Calculated properties

gaseous AlMe2(SiH3) (name: dimethyl(silyl)aluminium) was studied in binary-encounter-Bethe (BEB) theory on Hartree-Fock orbitals with an ωB97M-V threshold (remark: not checked against measurements), where its maximum total electron-impact ionization cross section equals 13.8 Å² and its electron ionization (EI) cross-section peak energy equals 63 eV.